Calculated properties

Q: What does DFT-PBEsol give for bismuth incorporated on the selenium sublattice (site 1 of 2) in BeCdSe2 [Pna2_1] (1 out of 16)?
A: The net spin magnetisation per cell is 1 μB and the largest local spin magnetic moment μ_spin is 0.171 μB.

Task: estimate the DFT-PBEsol result for Te substituting for At (site 2 of 3) in K4NaAt5 [R-3m] (1 in 15).
Answer: net spin magnetisation per cell 1 μB and largest local spin magnetic moment μ_spin 0.680 μB

Task: estimate the DFT (r2SCAN) result for niobium incorporated on the zinc sublattice in zinc-blende ZnS [F-43m] (1 out of 16).
Answer: net spin magnetisation per cell 1.072 μB and largest local spin magnetic moment μ_spin 0.784 μB

Q: What does DFT (r2SCAN) give for bromine incorporated on the sulfur sublattice (site 1 of 3) in BaCaGeS4 [P2_1/m] (1 out of 16)?
A: The net spin magnetisation per cell is 1 μB and the largest local spin magnetic moment μ_spin is 0.214 μB.

Q: What does PBEsol+U give for copper incorporated on the magnesium sublattice in Mg2V2O7 (magnesium pyrovanadate) [C2/c] (1 out of 8)?
A: The net spin magnetisation per cell is 1 μB and the largest local spin magnetic moment μ_spin is 0.703 μB.

Task: estimate the DFT (r2SCAN) result for titanium incorporated on the molybdenum sublattice (site 1 of 3) in Mo3VS3Se5 [P3m1] (1 out of 9) (remark: doubtful).
Answer: net spin magnetisation per cell 3.53 μB

Q: What does DFT (r2SCAN) give for selenium incorporated on the sulfur sublattice in RbCrS2O8 [P-3] (1 out of 6)?
A: The net spin magnetisation per cell is 9 μB and the largest local spin magnetic moment μ_spin is 2.560 μB.

Task: estimate the PBEsol+U result for molybdenum incorporated on the magnesium sublattice in akimotoite (magnesium metasilicate) [R-3] (1 out of 8).
Answer: net spin magnetisation per cell 2 μB and largest local spin magnetic moment μ_spin 1.059 μB

Q: What does DFT-PBEsol give for a neutral O interstitial in wolframite-type FeVO4 [P2/c] (24-atom cell) (remark: not the ground state; doubtful: the moment doesn't fit the electron count, so bands are partly filled on this k-mesh)?
A: The net spin magnetisation per cell is 19.82 μB and the largest local spin magnetic moment μ_spin is 3.613 μB.

Q: What does r2SCAN+rVV10 give for Pt substituting for Ag in AgCd2GaS4 [Pmn21] (1 in 4)?
A: The net spin magnetisation per cell is 1 μB and the largest local spin magnetic moment μ_spin is 0.501 μB.

Q: What does vdW-DF2 give for the neutral iodine vacancy in tetragonal H4NI (48-atom simulation cell)?
A: The net spin magnetisation per cell is 0.914 μB and the largest local spin magnetic moment μ_spin is 0.023 μB.

Q: What does r2SCAN+D3(BJ) give for the neutral selenium vacancy (site 3 of 3) in Hf2Se3Te [P2/m] (24-atom simulation cell) (remark: doubtful: the moment doesn't fit the electron count, so bands are partly filled on this k-mesh)?
A: The net spin magnetisation per cell is 1.704 μB and the largest local spin magnetic moment μ_spin is 0.209 μB.

Q: What does r2SCAN+rVV10 give for phosphorus incorporated on the sulfur sublattice (site 4 of 4) in ZrSn3S8 [P-3m1] (1 out of 24)?
A: The net spin magnetisation per cell is 1 μB and the largest local spin magnetic moment μ_spin is 0.301 μB.

Task: estimate the SCAN result for the neutral aluminum vacancy (site 4 of 6) in Al8As3Sb5 [Pm] (64-atom simulation cell) (remark: doubtful: the moment doesn't fit the electron count, so bands are partly filled on this k-mesh).
Answer: net spin magnetisation per cell 0.690 μB and largest local spin magnetic moment μ_spin 0.116 μB

Task: estimate the MGGAC result for the neutral chlorine vacancy in Li2ClBr [P-4m2] (32-atom simulation cell).
Answer: net spin magnetisation per cell 1.005 μB and largest local spin magnetic moment μ_spin 0.006 μB

Task: estimate the PBEsol+SOC result for nickel incorporated on the magnesium sublattice in B1 magnesium selenide (1 out of 27).
Answer: net spin magnetisation per cell 1.993 μB, largest local spin magnetic moment μ_spin 1.228 μB and max. abs. orbital moment on a single atom 0.119 μB

Task: estimate the DFT (LDA) result for a neutral Ti interstitial in CuTi2O5 [C2/c] (32-atom cell).
Answer: net spin magnetisation per cell 0.000 μB and largest local spin magnetic moment μ_spin 0.000 μB

Q: What does HSE12s give for a neutral Sc vacancy in Li2ScMnSe4 [P2/m] (32-atom cell)?
A: The net spin magnetisation per cell is 13 μB and the largest local spin magnetic moment μ_spin is 4.298 μB.

Q: What does r2SCAN+rVV10 give for nitrogen incorporated on the oxygen sublattice in NaLiSeO4 [I-4] (N doping level: 6.25%)?
A: The net spin magnetisation per cell is 1 μB and the largest local spin magnetic moment μ_spin is 0.584 μB.

Q: What does DFT (r2SCAN) give for the neutral chlorine vacancy in antarcticite (CaH12O6Cl2) (42-atom simulation cell)?
A: The net spin magnetisation per cell is 1 μB and the largest local spin magnetic moment μ_spin is 0.017 μB.

Task: estimate the rMS-RPBEl result for lead incorporated on the tantalum sublattice in monoclinic lanthanum orthotantalate [P2_1/c] (Pb doping level: 25%).
Answer: net spin magnetisation per cell 0.999 μB and largest local spin magnetic moment μ_spin 0.392 μB

Task: estimate the HSE03 result for the neutral chromium vacancy in CrNiN2 [I-42d] (32-atom simulation cell) (remark: doubtful).
Answer: net spin magnetisation per cell 6 μB and largest local spin magnetic moment μ_spin 1.891 μB

Q: What does MS0 give for N substituting for O in HfO2 [Pbcn] (1 in 16)?
A: The net spin magnetisation per cell is 1 μB and the largest local spin magnetic moment μ_spin is 0.538 μB.

Q: What does r2SCAN+rVV10 give for antimony incorporated on the cobalt sublattice in double perovskite Sr2CoTeO6 (1 out of 4)?
A: The net spin magnetisation per cell is 8 μB and the largest local spin magnetic moment μ_spin is 2.496 μB.